Computed values

formula; symmetry; theory; volume per atom [Å3/atom]
Cs₂HgSnF₆; Fm3̄m, #225; DFT-r2SCAN; 23.4
Mg₂BeH₆; P1̄, #2; DFT-r2SCAN; 9.5